GeSiS4 (I-4) / DD-RSH-CAM with spin-orbit coupling / calculated excess of the smallest direct bandgap over the fundamental bandgap at the DD-RSH-CAM level 0.23 eV
P4Se5 (P21) / DD-RSH-CAM with spin-orbit coupling / calculated excess of the smallest direct bandgap over the fundamental bandgap at the DD-RSH-CAM level 0.03 eV
CuCd2AlS4 (I-4) / DD-RSH-CAM with spin-orbit coupling / calculated excess of the smallest direct bandgap over the fundamental bandgap at the DD-RSH-CAM level 0.00 eV
wurtzite-stannite Cu2CdGeS4 (Pmn21) / DD-RSH-CAM with spin-orbit coupling / calculated excess of the smallest direct bandgap over the fundamental bandgap at the DD-RSH-CAM level 0.00 eV
In3AlN4 (Pmn21) / DD-RSH-CAM with spin-orbit coupling / calculated excess of the smallest direct bandgap over the fundamental bandgap at the DD-RSH-CAM level 0.00 eV
In5As3Se3 (Pmm2) / DD-RSH-CAM with spin-orbit coupling / calculated excess of the smallest direct bandgap over the fundamental bandgap at the DD-RSH-CAM level 0.00 eV
Li3NbO4 (I-43m) / DD-RSH-CAM with spin-orbit coupling / calculated excess of the smallest direct bandgap over the fundamental bandgap at the DD-RSH-CAM level 0.00 eV
MoSb2O6 (P-1) / DD-RSH-CAM with spin-orbit coupling / calculated excess of the smallest direct bandgap over the fundamental bandgap at the DD-RSH-CAM level 0.00 eV
Ba2MgSi2O7 (P-421m) / DD-RSH-CAM with spin-orbit coupling / calculated excess of the smallest direct bandgap over the fundamental bandgap at the DD-RSH-CAM level 0.06 eV
Zn4BeS5 (I-4m2) / DD-RSH-CAM with spin-orbit coupling / calculated excess of the smallest direct bandgap over the fundamental bandgap at the DD-RSH-CAM level 0.00 eV
silver aluminum telluride (AgAlTe2) (Ibam) / DD-RSH-CAM with spin-orbit coupling / calculated excess of the smallest direct bandgap over the fundamental bandgap at the DD-RSH-CAM level 0.00 eV
tetragonal strontium tungstate / DD-RSH-CAM with spin-orbit coupling / calculated excess of the smallest direct bandgap over the fundamental bandgap at the DD-RSH-CAM level 0.00 eV
Mg2CdSe3 (Cc) / DD-RSH-CAM with spin-orbit coupling / calculated excess of the smallest direct bandgap over the fundamental bandgap at the DD-RSH-CAM level 0.00 eV
MgHgZn2Se4 (I-4) / DD-RSH-CAM with spin-orbit coupling / calculated excess of the smallest direct bandgap over the fundamental bandgap at the DD-RSH-CAM level 0.00 eV
InGa2AlO6 (C2/c) / DD-RSH-CAM with spin-orbit coupling / calculated excess of the smallest direct bandgap over the fundamental bandgap at the DD-RSH-CAM level 0.04 eV
Na3MoN3 (Cc) / DD-RSH-CAM with spin-orbit coupling / calculated excess of the smallest direct bandgap over the fundamental bandgap at the DD-RSH-CAM level 0.00 eV
stannite Cu2ZnSiTe4 (I-42m) / DD-RSH-CAM with spin-orbit coupling / calculated excess of the smallest direct bandgap over the fundamental bandgap at the DD-RSH-CAM level 0.10 eV
CuAl5S8 (P-42m) / DD-RSH-CAM with spin-orbit coupling / calculated excess of the smallest direct bandgap over the fundamental bandgap at the DD-RSH-CAM level 0.26 eV
Zn2TeSe (R3m) / DD-RSH-CAM with spin-orbit coupling / calculated excess of the smallest direct bandgap over the fundamental bandgap at the DD-RSH-CAM level 0.00 eV
CsLaNb2O7 (P4/mmm) / DD-RSH-CAM with spin-orbit coupling / calculated excess of the smallest direct bandgap over the fundamental bandgap at the DD-RSH-CAM level 0.23 eV
YMoN3 (C2/c) / DD-RSH-CAM with spin-orbit coupling / calculated excess of the smallest direct bandgap over the fundamental bandgap at the DD-RSH-CAM level 0.22 eV
kyanite (Al2SiO5) / DD-RSH-CAM / calculated excess of the smallest direct bandgap over the fundamental bandgap at the DD-RSH-CAM level 0.12 eV
Cu2ZnSiSeS3 (Cm) / DD-RSH-CAM with spin-orbit coupling / calculated excess of the smallest direct bandgap over the fundamental bandgap at the DD-RSH-CAM level 0.00 eV
stannite CuZn2InS4 (I-42m) / DD-RSH-CAM with spin-orbit coupling / calculated excess of the smallest direct bandgap over the fundamental bandgap at the DD-RSH-CAM level 0.00 eV
AsSe2 (P21) / DD-RSH-CAM with spin-orbit coupling / calculated excess of the smallest direct bandgap over the fundamental bandgap at the DD-RSH-CAM level 0.05 eV
monoclinic perovskite bismuth scandate / DD-RSH-CAM with spin-orbit coupling / calculated excess of the smallest direct bandgap over the fundamental bandgap at the DD-RSH-CAM level 0.16 eV
SrAg2SnS4 (I222) / DD-RSH-CAM with spin-orbit coupling / calculated excess of the smallest direct bandgap over the fundamental bandgap at the DD-RSH-CAM level 0.85 eV
CaY2BeO5 (Pna21) / DD-RSH-CAM with spin-orbit coupling / calculated excess of the smallest direct bandgap over the fundamental bandgap at the DD-RSH-CAM level 0.00 eV
SrCa2(PO4)2 (R-3m) / DD-RSH-CAM with spin-orbit coupling / calculated excess of the smallest direct bandgap over the fundamental bandgap at the DD-RSH-CAM level 0.00 eV
BaHfN2 (P4/nmm) / DD-RSH-CAM with spin-orbit coupling / calculated excess of the smallest direct bandgap over the fundamental bandgap at the DD-RSH-CAM level 0.00 eV
lanthanum copper oxytelluride (LaCuOTe) (P4/nmm) / DD-RSH-CAM with spin-orbit coupling / calculated excess of the smallest direct bandgap over the fundamental bandgap at the DD-RSH-CAM level 0.00 eV
RbSbTeO6 (Imma) / DD-RSH-CAM with spin-orbit coupling / calculated excess of the smallest direct bandgap over the fundamental bandgap at the DD-RSH-CAM level 0.26 eV